| Formula | Symmetry | System | Theory | Remark | Result |
|---|---|---|---|---|---|
| Cl on N's site beside Cl on N's site in free-standing monolayer h-BN | - | - | r²SCAN+rVV10 | such values missed their lab check | (+1/0) level relative to the valence band maximum -0.48 eV; CTL (+1/0) w.r.t. vacuum -6.52 eV |
| Ge₄SeS₃ | #2 | aluminum in an interstitial position (Alᵢ), chemically ordered alloy | r²SCAN+rVV10 with HSE06 band edges + a hydrogenic model with r²SCAN's band mass | a lower state may be missing | (+1/0) level relative to the valence band maximum 1.59 eV; (+1/0) level's depth below the conduction band minimum 0.03 eV |
| InAl3P4 | P-43m | C on Al's site, an ordered alloy | G0W0@r²SCAN + r²SCAN relaxation energies | the host's gap may be too narrow; not converged with the cell's size; not checked against measurements | (+1/0) level relative to the valence band maximum 1.70 eV; (0/-1) level relative to the valence band maximum 1.93 eV |
| O_i in a-In-Ga-Zn-O (In:Ga:Zn = 3:1:1) | - | site hosting a peroxo group at defect charge 0, one O having Zn and In neighbors at 1.99 and 2.18 Å respectively, its partner three In at 2.15, 2.24 and 2.64 Å | hybrid DFT (HSE06) | a learned potential made the glass; not checked against measurements, and a related check on crystals missed; one site in one model; includes a lasting rearrangement of the glass | (0/-2) level relative to the valence band maximum 1.71 eV |
| sphalerite (ZnS) | - | titanium in an interstitial position (Tiᵢ) | hybrid DFT (HSE06) | a lower state may be missing; less sure for a partly filled d or f shell; a charge may not be stable; the host's gap may be too narrow; this method missed its lab check | (+4/+3) level relative to the valence band maximum 0.06 eV; (+4/+3) level's depth below the conduction band minimum 3.32 eV |
| BiSbTe₃ | #10 | barium dopant on a bismuth site (Ba_{Bi}), chemically ordered alloy | r²SCAN+rVV10 with HSE06 band edges + a hydrogenic model with r²SCAN's band mass | an unsure finite-size correction; spin-orbit coupling matters here, and is left out; this method missed its lab check | (0/-1) level relative to the valence band maximum 0.00 eV; (0/-1) level's depth below the conduction band minimum 0.60 eV |
| wurtzite GaN | P63mc | In on Ga's site next to Zn on Ga's site, net spin 1 μB at charge 0 and 0 μB at charge -1 | HISS | this method missed its lab check | (0/-1) level relative to the valence band maximum 0.69 eV; (0/-1) level's depth below the conduction band minimum 3.37 eV |
| luzonite Ga₃AlAs₄ | - | molybdenum dopant on an aluminum site (Mo_{Al}), chemically ordered alloy | r²SCAN with HSE06 band edges | less sure for a partly filled d or f shell | (+1/0) level relative to the valence band maximum 0.95 eV; (+1/0) level's depth below the conduction band minimum 0.72 eV; (0/-1) level relative to the valence band maximum 1.31 eV; (0/-1) level's depth below the conduction band minimum 0.36 eV |